Computed values

LAK ΔSCF on r2SCAN geometries run on low-density amorphous InGaZnO4 (5.24 g/cm³), O atom (neighbours Ga at 1.87 Å (which has 4 O), In at 2.03 Å (5 O), In at 2.19 Å (5 O); 2.39 Å from the defect) at an O vacancy (charge +2; the missing O was bonded to 1 In and 2 Zn; nearest metals Zn at 2.2 Å, In at 2.4 Å, Zn at 3.0 Å, Ga at 3.1 Å and Ga at 3.2 Å) (remark: not checked against measurements; a learned potential made the glass; without the cell's charged background, about 0.2 eV higher per unit of positive charge) finished: oxygen 1s core-level binding energy minus its mean value in the film without defects = 0.79 eV
HSE06 on r2SCAN+rVV10 geometries run on a free-standing (001) film of 6 cation layers cut from tetragonal (P42/nmc) HfO2, indexed on a 3.6 × 3.6 × 5.2 Å cell, at +3% biaxial strain, bare, held to its symmetry (remark: not checked against measurements; keeps its phase only while its symmetry is held) finished: surface energy (mean of both faces, relative to the equally strained crystal) = 1.34 J/m^2, formation energy from unstrained monoclinic (P21/c) bulk = 641.4 meV per cation, absolute difference in E_vac between the top and bottom surfaces = 0.00 eV
r²SCAN run on Y-Ag-Sn compound YAgSn [P6_3mc], r²SCAN geometry finished: a-axis ρ₀λ figure of merit in the constant-mean-free-path approximation = 68.2 ×10⁻¹⁶ Ω m², ρλ along the c axis at constant λ = 145 ×10⁻¹⁶ Ω m², constant-mean-free-path ρλ (harmonic mean over the three principal axes) = 82.8 ×10⁻¹⁶ Ω m²
HSE06 (partly with r2SCAN force constants) + T-matrix and Boltzmann transport run on zinc-blende GaAs, phosphorus-on-gallium substitution, charge state +1, 1 unpaired electron, free-carrier scattering neglected, defect concentration 1 × 10²⁰ cm⁻³, T = 300 K, RTA (remark: the same calculation in r2SCAN missed its lab check on dopants that give free carriers; the defect's scattering is probably a little low; leaves out scattering by the defect's spin or reorientation; from a small supercell, whose images affect the defect strongly) finished: phonon frequency at 50% cumulative lattice thermal conductivity = 2.4 THz, MFP at the 50% point of the phonon thermal conductivity accumulation function = 57 nm